First-principles data

| Formula | Symmetry | Functional | Result | observed |
|---|---|---|---|---|
| Sc₃Mg₂Pd₃ | P6₃/mcm, no. 193 | r²SCAN | mass per unit volume 5.56 g/cc; decomposition energy (negative if stable) 1 meV/atom; crystal binding energy relative to isolated atoms 4.17 eV atom⁻¹; DOS at E_F 0.84 per eV per atom | - |
| NaZn2InTe4 | I-42m | r2SCAN+rVV10 | mass per unit volume 4.99 g/cc; decomposition energy (negative if stable) 59 meV/atom; crystal binding energy relative to isolated atoms 2.72 eV atom⁻¹ | - |
| BaLaBi | I4/mmm, no. 139 | GGA-PBEsol | mass per unit volume 7.05 g/cc; decomposition energy (negative if stable) 20 meV/atom; DOS at E_F 1.24 per eV per atom | - |
| Ti₅BSb₃ | P6₃/mcm, no. 193 | r²SCAN | mass per unit volume 6.76 g/cc; decomposition energy (negative if stable) 2 meV/atom; crystal binding energy relative to isolated atoms 4.81 eV atom⁻¹; DOS at E_F 0.37 per eV per atom | - |
| TiRhGa | P63/mmc | r2SCAN+rVV10 | mass per unit volume 8.48 g/cc; crystal binding energy relative to isolated atoms 5.39 eV atom⁻¹; DOS at E_F 0.346 per eV per atom | - |
| Ca₂MnSnO₆ | P2₁/c, no. 14 | r2SCAN+U | mass per unit volume 5.12 g/cc; decomposition energy (negative if stable) 24 meV/atom | - |
| InSnSe | R3̄m, no. 166 | r2SCAN+rVV10 | mass per unit volume 5.48 g/cc; decomposition energy (negative if stable) 85 meV/atom; crystal binding energy relative to isolated atoms 3.30 eV atom⁻¹; DOS at E_F 0.07 per eV per atom | - |
| sinhalite (MgAlO(BO₃)) | - | r²SCAN | mass per unit volume 3.36 g/cc; decomposition energy (negative if stable) 25 meV/atom; crystal binding energy relative to isolated atoms 6.27 eV atom⁻¹ | density = 3.465 g/cm³ (sinhalite, single crystal, golden-brown natural gem, lowest values found) |
| NiNbO₄ | I4₁md, no. 109 | r²SCAN | mass per unit volume 5.62 g/cc; decomposition energy (negative if stable) 71 meV/atom; crystal binding energy relative to isolated atoms 5.79 eV atom⁻¹ | - |
| Cu₇Ag | P4/mmm, no. 123 | r²SCAN | mass per unit volume 9.39 g/cc; decomposition energy (negative if stable) 50 meV/atom; crystal binding energy relative to isolated atoms 3.72 eV atom⁻¹; DOS at E_F 0.29 per eV per atom | - |
| CdPb2As2 | R-3m | r2SCAN+rVV10 | mass per unit volume 8.51 g/cc; decomposition energy (negative if stable) 57 meV/atom; crystal binding energy relative to isolated atoms 2.81 eV atom⁻¹; DOS at E_F 0.27 per eV per atom | - |
| Cs₅AgTi₆Se₂₇ | P31c, no. 159 | r2SCAN+rVV10 | mass per unit volume 4.75 g/cc; decomposition energy (negative if stable) -14 meV/atom; crystal binding energy relative to isolated atoms 3.79 eV atom⁻¹ | - |